transition-state theory on optB88-vdW//r²SCAN+rVV10 gives the reaction CF3COOH → C2HO2F3(CH3)* (in which the surface's Si-C bond parts, with what it took from the surface in brackets) on methylated amorphous SiO₂ as a model for SiOCH, with 2.8 Si–CH₃ nm⁻² and 1.4 OH nm⁻² (1.45 nm² periodic slab, gas held at 10 Pa) (remark: r2SCAN+rVV10 missed its lab check on sticking probabilities; one patch of a glass that a learned potential made; the slab may have a lower form; with estimated vibrations) a log10 of the rate constant of the reaction from the adsorbed state in s⁻¹ (250 °C) of -14.7. transition-state theory on HSE06-D3(BJ)//r²SCAN+rVV10 gives the reaction Mo(CO)6 → MoC6O6(NH2)* (in which the surface's Si-N bond parts, with what it took from the surface in brackets) at a full inhibitor layer of trichloro(propyl)silane (bound by Si(nPr)Cl3 + H* → SiC3H7Cl2* + HCl; 2.6 per nm²) on amorphous Si3N4 with 4.3 NH2 and 4.3 NH per nm² (1.16 nm² cell, gas at 10 Pa) (remark: not checked against measurements; a higher saddle may lie on the way; an unconfirmed saddle; its edge-sharing tetrahedra may be unusually reactive; one patch of a glass that a learned potential made; the slab has a lower form; with estimated vibrations) a log10 of the rate constant of the reaction from the adsorbed state in s⁻¹ (250 °C) of -19.1. transition-state theory on rev-vdW-DF2//r²SCAN+rVV10 gives the reaction [C2H5S]* + HfCp(NMe2)3 → NMe2* + [C2H5S]Hf(C5H5)(NMe2)2 (HfCp(NMe2)3 = (cyclopentadienyl)tris(dimethylamido)hafnium) at a full inhibitor layer of ethanethiol (bound by EtSH → C2H5S* + ½ H2; 6.1 per nm²) on clean W(110) surface (1.48 nm² periodic slab, gas held at 10 Pa) (remark: not checked against measurements; from a constrained structure, not a true saddle; with estimated vibrations) a log10 of the rate constant of the reaction from the adsorbed state in s⁻¹ (250 °C) of -52.6. transition-state theory on rev-vdW-DF2//r²SCAN+rVV10 gives the reaction [C2F3O2]* + Hf(NMe2)4 → NMe2* + [C2F3O2]Hf(NMe2)3* (Hf(NMe2)4 = tetrakis(dimethylamido)hafnium) at a full inhibitor layer of CF3COOH (bound by CF3COOH → C2O2F3* + ½ H2; 6.3 per nm²) on bare Ru(0001) (1.57 nm² cell, gas at 10 Pa) (remark: not checked against measurements; from a constrained structure, not a true saddle; its electronic state is in doubt; the adsorbed precursor is ionized, so this holds only at about one per cell; with estimated vibrations) a log10 of the rate constant of the reaction from the adsorbed state in s⁻¹ (250 °C) of -53.1. transition-state theory on rev-vdW-DF2//r²SCAN+rVV10 gives the reaction O-[C4H12NSi]* + MoOCl4 → O-MoCl4(O[C4H12NSi])* at a full inhibitor layer of bis(dimethylamino)dimethylsilane (bound by SiMe2(NMe2)2 + H* → SiC4H12N* + C2H7N; 1.8 per nm²) on amorphous Al₂O₃ surface bearing 7.2 OH groups per nm² (1.11 nm² periodic slab, gas held at 10 Pa) (remark: not checked against measurements; from a constrained structure, not a true saddle; one patch of a glass that a learned potential made; the slab has a lower form; with estimated vibrations) a log10 of the rate constant of the reaction from the adsorbed state in s⁻¹ (400 °C) of 1.6. transition-state theory on ωB97M-V//r²SCAN+rVV10 predicts that the reaction O-[C4H12NSi]* + Ru(EtCp)2 → O-Ru(EtCp)* + [C4H12NSi]EtCp (Ru(EtCp)2 = bis(ethylcyclopentadienyl)ruthenium) at a full inhibitor layer of bis(dimethylamino)dimethylsilane (bound by SiMe2(NMe2)2 + H* → SiC4H12N* + C2H7N; 1.7 per nm²) on amorphous HfO₂ surface bearing 6.7 OH groups per nm² (1.19 nm² periodic slab, gas held at 10 Pa) (remark: not checked against measurements; from a constrained structure, not a true saddle; one patch of a glass that a learned potential made; with estimated vibrations) has a log10 of the rate constant of the reaction from the adsorbed state in s⁻¹ (250 °C) of -40.8. transition-state theory on optB88-vdW//r²SCAN+rVV10 gives the reaction [C4H9S]* + Ru(tmm)(CO)3 → [C4H9S]Ru(tmm)(CO)2* + CO (Ru(tmm)(CO)3 = tricarbonyl(trimethylenemethane)ruthenium) at a full inhibitor layer of butanethiol (bound by BuSH → C4H9S* + ½ H2; 5.6 per nm²), less one molecule per cell, on clean (100) surface of TiN (1.78 nm² periodic slab, gas held at 10 Pa) (remark: not checked against measurements; from a constrained structure, not a true saddle; the reference layer relaxed to a lower form; with estimated vibrations) a log10 of the rate constant of the reaction from the adsorbed state in s⁻¹ (250 °C) of -19.6.